First-principles data

[DFT (r2SCAN)] C replacing Si near the interface between nitrided SiO2 and the 4H-SiC(11-20) substrate, in 4H-SiC, d = 3.7 Å from interface 1, site CN = 4 (C) (remark: one site in one model; shallow levels aren't counted): energetically favoured defect charge q throughout the energy gap of 4H-SiC = 0.00 e